{"formula": "CuLaMgP₂", "sg": "P3m1, No. 156", "xc": "r²SCAN", "formation energy [eV/atom]": -1.1}